First-principles data

| Crystal | Symmetry | Case | Method | Result |
|---|---|---|---|---|
| VAl2Cl8 | C2/c | - | PBEsol+DMFT | largest lasting moment of a d shell in the paramagnet 2.961 μB; largest instantaneous moment of a d shell 3.037 μB |
| ScCoCuSn | F-43m | neutral Co-on-Cu antisite, 32-atom cell | PBEsol+DMFT | largest lasting moment of a d shell in the paramagnet 0.492 μB; largest instantaneous moment of a d shell 1.437 μB |
| Mg2Zr2PdAuIn2 | P-4m2, no. 115 | - | PBEsol+DMFT | largest lasting moment of a d shell in the paramagnet 0.000 μB; largest instantaneous moment of a d shell 0.702 μB; mass enhancement of the quasiparticles 1.004 |
| NiAu | - | (001) thin film, about 14 Å thick, with Pd for the outermost Au | PBEsol+DMFT | largest lasting moment of a d shell in the paramagnet 0.598 μB; largest instantaneous moment of a d shell 1.049 μB; mass enhancement of the quasiparticles 2.833 |
| K4PdAs2 | R-3m, no. 166 | - | PBEsol+DMFT | largest lasting moment of a d shell in the paramagnet 0.095 μB; largest instantaneous moment of a d shell 0.703 μB; mass enhancement of the quasiparticles 1.032 |
| Mn2Co2Ni2Au2N | Fmmm | - | PBEsol+DMFT | largest lasting moment of a d shell in the paramagnet 3.439 μB; largest instantaneous moment of a d shell 3.627 μB |
| Co3Ni5Cu2 | P3m1, no. 156 | - | PBEsol+DMFT | largest lasting moment of a d shell in the paramagnet 0.965 μB; largest instantaneous moment of a d shell 1.663 μB |
| CaNiSb2 | P4/nmm, no. 129 | - | PBEsol+DMFT | largest lasting moment of a d shell in the paramagnet 0.072 μB; largest instantaneous moment of a d shell 0.948 μB |
| Ba2La2NiTe2O12 | R-3 | - | PBEsol+DMFT | largest lasting moment of a d shell in the paramagnet 1.858 μB; largest instantaneous moment of a d shell 1.900 μB |
| Ti3ZnO | Cmcm, no. 63 | neutral Vac(Ti) (site 1 of 2), 30-atom cell | PBEsol+DMFT | largest lasting moment of a d shell in the paramagnet 0.218 μB; largest instantaneous moment of a d shell 1.655 μB |
| Co3PdNi4 | R3m | - | PBEsol+DMFT | largest lasting moment of a d shell in the paramagnet 1.226 μB; largest instantaneous moment of a d shell 1.748 μB |
| Be6NiZn | R-3m, no. 166 | (11-20)-oriented surface, 7.3 Å film | PBEsol+DMFT | largest lasting moment of a d shell in the paramagnet 0.043 μB; largest instantaneous moment of a d shell 0.875 μB; mass enhancement of the quasiparticles 1.052 |